Calculated properties

Compound & Space group & Case & Functional & Remark & Result \\
\hline
NiSi2 & Fm-3m, No. 225 & suspended 1.05 nm diameter [100]-oriented nanowire, longitudinal transport at 300 K, one 36-atom Ni12Si24 unit per period, from projections onto atom-centered spheres & r²SCAN & - & share of the ballistic conductance (on the undercoordinated atoms) 67.0 % \\
methyl-terminated amorphous SiO2 with residual OH (2.8 Si-CH3 and 1.4 OH per nm²), a model of SiOCH & - & tricarbonyl(trimethylenemethane)ruthenium adsorbed on a full inhibitor layer of bis(dimethylamino)dimethylsilane (bound by SiMe2(NMe2)2 + H* → SiC4H12N* + C2H7N; 0.7 per nm²), cell footprint 1.45 nm² & optB88-vdW//r2SCAN+rVV10 & not checked against measurements; one patch of a glass that a learned potential made; the slab may have a lower form & molecular adsorption energy (negative if bound) -0.80 eV \\
rutile TiO2 & - & (110) film strained 25% of the way to the lattice of IrO2, space group P42/mnm, the ideal rutile cell's axes a ≤ b, single domain at 0 K and fixed strain & r2SCAN+rVV10 with PBEsol's Born charges and ε∞ & this method missed its lab check; functionals disagree on whether it's polar; its symmetry isn't settled; one mode may be slightly unstable; undoped rutile TiO2 comes out much too soft & lowest principal static permittivity 460; middle principal static permittivity 474; highest principal static permittivity 11880 \\
clean Pt(111) surface & - & O atom (in Cl2MoO; bonded to Mo) of the adsorbed product of the step MoO2Cl2 → MoOCl2* + O*, adsorption density 0.94 nm⁻² & r2SCAN on r2SCAN+rVV10 geometries & the program warned about the relaxation's electronic state; the product may have lower forms & Bader charge of O (ground state) -0.72 e; Bader charge of O (with the core hole, counting its charge) -0.54 e; adsorbate's gain of Bader electrons with the core hole (which overstates the charge transfer) 0.89 \\